Crystal  Space group  Method  Density [g/cm³]  Mean distance to the nearest neighbour [Å]  Lattice constant a [Å]  Lattice constant c [Å]  Mean distance from the Ge site to its 6 nearest neighbours [Å]
hafnium germanate  I$\bar{4}$m2, No. 119  r2SCAN  7.161  1.923  3.813  10.05  1.922